* a Si dangling bond (backed by two C and one N) with added OH near the interface of nitrided SiO2 on 4H-SiC(11-20), 0.7 Å into the 4H-SiC from interface 2: HSE06 (remark: one site in one model; the site was built around H, so may be tight; a lower structure may be missing; its depth differs with its charge; not checked against measurements) passivation reaction energy (negative if exothermic) exchanging atoms with O2 molecules and H2 molecules (Fermi level at mid-gap of 4H-SiC) -4.98 eV, passivation energy E_pass (H2O in, 1/2 H2 out, negative = exothermic) at midgap Fermi level of 4H-SiC -2.36 eV
* ZrB2 (space group P6/mmm), In diffusion via vacancies, substituting for Zr, as a complex with a vacant Zr site: r2SCAN net atomic charge of In from Bader analysis, lowest-energy state 1.09 e, In magnetic moment in the lowest-energy configuration 0 Bohr magnetons, ΔV_rel (ground state) -1.8 Å^3, shortest In–B interatomic distance in the most stable configuration 2.47 Å, shortest In–Zr interatomic distance in the most stable configuration 3.03 Å
* amorphous SiO2 with 1.4 free OH per nm², etch step (*O)2SiF2 + HCl(g) → (*O)SiClF2 + *OH (HCl breaking the Si-O back bond; once the site has reacted with 1 HF), at the Si that starts bonded to F at 1.58, F at 1.58, O at 1.59 and O at 1.61 Å, whose 1.59 Å bond breaks, 1.45 nm² cell: HSE06-D3(BJ)//r2SCAN+rVV10 with a ωB97M-V cluster correction (remark: r2SCAN+rVV10 missed its lab check on barriers; one patch of a glass that a learned potential made; one site of one small amorphous model; the surface is metastable, as it has a lower form) activation energy from the adsorbed state 1.31 eV, energy of the transition state with respect to the infinitely separated reactants 0.96 eV, reverse activation barrier 0.74 eV, effective activation energy Ea,eff (greatest rise from any state to any later state) 1.31 eV
* MoBr2 adsorbed on the (110) facet of tetragonal-phase MoSi2 terminated by molybdenum and silicon: rev-vdW-DF2 (remark: this method missed its lab check) formation energy referenced to solid Mo and gas-phase HBr and H2 -2.57 eV
* α-Ga2O3 (R-3c) with Si on 3.12% of the Ga sites (1.3×10²¹ cm⁻³), periodic array of neutral dopants, at the undoped r2SCAN lattice, no spin-orbit coupling: HSE06 on r2SCAN geometries (remark: this method missed its lab check) Fermi level relative to the valence band maximum 5.756 eV, electron optical effective mass 0.416 mₑ, unscreened Drude plasma energy 2.07 eV
* surface reaction CHCCHCHO_ads → CHCCHCO_ads + H_ads on single-crystal Rh(100): r2SCAN+rVV10//rev-vdW-DF2 (remark: the same calculation in rev-vdW-DF2 missed its lab check) forward barrier Ea,fwd, referenced to the adsorbed reactant 0.75 eV
* Ge(OH)–OGeOH + H2O (aqueous Ge–O cleavage, GeO cluster model), 3 additional explicit water molecules, pure water, associative mechanism: PBE0-D3(BJ)/SMD//B3LYP-D4 (remark: this method missed its lab check; the change with temperature is unreliable) log10 of the reaction rate per bond in 1/s from the Eyring equation for pure water at 80 °C 8.6, log10 of the reaction rate per bond in 1/s from the Eyring equation for pure water at 160 °C 7.9
* reactant complex of the gas-phase protolysis Hf(N(CH3)2)3Cp + N2H4 → Hf(N(CH3)2)2(NH2NH)Cp + HN(CH3)2, spin multiplicity 1: ωB97X-D3(BJ) H-N internuclear distance for the bond formed in going from reactants to products 2.22 Å, hydrogen-nitrogen bond order from Mayer analysis for the bond that the reaction forms 0.00
* CH3CNC(CH)CH2(ads) → CH2C(CH)N(ads) + CH3C(ads) on Al/Cu-terminated θ CuAl2(101): RPBE//rev-vdW-DF2 (remark: not checked against measurements) ΔrE for separately adsorbed species -0.37 eV
* clean platinum (111) surface, ordered monolayer of the phosphonic acid C11H23O3P (R-PO(OH)2 → RPO3H* + ½ H2, R = undec-10-enyl), 5 molecules/nm², 1 per cell: rev-vdW-DF2 (remark: this kind of calculation missed its lab check; such changes were mostly too negative; includes a rearrangement of the surface) ΔΦ -1.93 eV
* non-crystalline In-Zn oxide of metal composition In:Zn = 5:1, In atom (bonded to 6 O; 2.65 Å from the defect) (the lower in coupling of 2 such) at interstitial H (charge -1; as a hydroxyl; nearest metals Zn at 2.4 Å, In at 2.6 Å, In at 2.6 Å, In at 2.7 Å and In at 2.9 Å): HSE06 on r2SCAN geometries (remark: such values missed their lab check, which had only other elements; a learned potential made the glass; metals trap two of the electrons, and in HSE06 such forms are almost never as stable as charge +1; includes a lasting rearrangement of the glass) C_Q(¹¹⁵In) -220 MHz
* clean AlN(10-10) slab, C atom (bonded to 2 H, C and Ga, and to Al of the surface) of intact adsorbed GaEt3, surface coverage 1.08 nm⁻²: PBEsol ΔSCF on r2SCAN+rVV10 geometries (remark: its lab check passed, but had no case like this; at best metastable, as a reacted form is lower) C 1s core ionization energy (relative to the vacuum level of the surface with no adsorbate, calibrated using one experimental peak) 289.15 eV